DFT results

MoB3 in R-3m, (0001) surface, ending in half a plane of Mo over 3 B
functional: r2SCAN
work function: 2.59 eV

(111)-oriented inverse perovskite Ba3PbO surface, outermost layer O, subsurface Ba3Pb
functional: r2SCAN+rVV10
work function: 2.90 eV

(10-110)-oriented rhombohedral strontium subnitride surface in R-3m, outermost layer Sr, subsurface N
functional: r2SCAN+rVV10
work function: 2.64 eV

(001)-oriented tetragonal CaCu2Ge2 surface in I4/mmm, outermost layer half a plane of Ca, subsurface Ge
functional: r2SCAN
work function: 2.88 eV

(001)-oriented monoclinic Sr2BiIrO6 surface in P21/c, outermost layer O, subsurface 2 Sr
functional: r2SCAN
work function: 2.46 eV

Zr3TiN4 in R-3m, (01-12) surface, ending in half a plane of N over half a plane of Zr, half a plane of N and ZrTi
functional: r2SCAN
work function: 3.51 eV

YPd2Ge in Pnma, (010) surface, ending in YGe over Pd
functional: r2SCAN
work function: 3.59 eV

(110)-oriented cubic V3Te surface in Pm-3n, outermost layer V, subsurface V and V
functional: r2SCAN
work function: 3.70 eV

(100)-oriented tetragonal MnIr8 surface in I4/mmm, outermost layer 3 Ir, subsurface 3 Ir
functional: r2SCAN
work function: 5.07 eV

C14 TaCo2 in P63/mmc, (0001) surface, ending in 3 Co over Ta
functional: r2SCAN
work function: 4.88 eV

(001)-oriented monoclinic Y6Si2TeSe3 surface in C2/m, outermost layer Y, subsurface Se
functional: r2SCAN+rVV10
work function: 3.15 eV

(210)-oriented tetragonal Mg2NiRh5B2 surface in P4/mbm, outermost layer Mg, subsurface NiRh (out of NiRh3) and Mg
functional: r2SCAN
work function: 4.26 eV

(001)-oriented tetragonal BaPtSi3 surface in I4mm, outermost layer half a plane of Ba, subsurface Pt
functional: r2SCAN
work function: 1.57 eV

Mn3AlC in Pm-3m, (110) surface, ending in MnAlC over 2 Mn
functional: r2SCAN
work function: 4.39 eV

(110)-oriented monoclinic Cu2HgSnSe2S2 surface in C2, outermost layer S, subsurface Cu
functional: r2SCAN
work function: 6.06 eV

Y2IrIn8 in P4/mmm, (100) surface, ending in Y2IrIn3 over 5 In
functional: r2SCAN
work function: 3.82 eV

(31-1)-oriented monoclinic Zr2Ti2N3 surface in C2/m, outermost layer Ti, subsurface Zr2N3
functional: r2SCAN
work function: 2.97 eV

(111)-oriented tetragonal Mn11Pd21 surface in P4/mmm, outermost layer Mn4Pd12, subsurface Mn7Pd9
functional: r2SCAN
work function: 4.64 eV

(100)-oriented cubic Mg3Mo2Al18 surface in Fd-3m, outermost layer Mg (out of MgAl4), subsurface 4 Al
functional: r2SCAN
work function: 4.19 eV

LaRh6Ge4 in P-6m2, (20-21) surface, ending in RhGe over Rh
functional: r2SCAN
work function: 4.40 eV

(100)-oriented Heusler Ru2NbAl surface, outermost layer NbAl, subsurface 2 Ru
functional: r2SCAN
work function: 4.10 eV

(010)-oriented orthorhombic CaMg2Rh surface in Pnma, outermost layer Mg, subsurface CaRh
functional: r2SCAN
work function: 3.26 eV

(110)-oriented tetragonal MgHf2Pt2 surface in P4/mbm, outermost layer half a plane of Mg, subsurface Hf
functional: r2SCAN
work function: 4.03 eV

(10-11)-oriented rhombohedral La3Ir2 surface in R-3, outermost layer Ir, subsurface La and La
functional: r2SCAN
work function: 2.78 eV

(001)-oriented monoclinic HfZr5N5 surface in C2/m, outermost layer half a plane of Zr, subsurface ZrN
functional: r2SCAN
work function: 2.96 eV

(100)-oriented monoclinic Y6P2TeSe3 surface in C2/m, outermost layer Y, subsurface TeSe
functional: r2SCAN
work function: 2.69 eV

(10-10)-oriented hexagonal TmFe4B surface in P6/mmm, outermost layer Tm2Fe2, subsurface FeB
functional: r2SCAN
work function: 3.83 eV

(010)-oriented orthorhombic ZrFe4Si2 surface in Pnnm, outermost layer Zr, subsurface Fe
functional: r2SCAN
work function: 3.52 eV

(100)-oriented monoclinic Hf2Ta2C3 surface in C2/m, outermost layer C, subsurface HfTa
functional: r2SCAN
work function: 5.32 eV

Mn in I-43m, (211) surface, ending in Mn over 3 Mn
functional: r2SCAN
work function: 3.83 eV
measured: Mn (I-43m): work function 3.8 eV (photoelectric)

(001)-oriented tetragonal Y2HfIr3 surface in P4/mmm, outermost layer half a plane of Y, subsurface Ir
functional: r2SCAN
work function: 2.25 eV

(0001)-oriented rhombohedral Zr6ON surface in R32, outermost layer O, subsurface 3 Zr and N
functional: r2SCAN
work function: 3.84 eV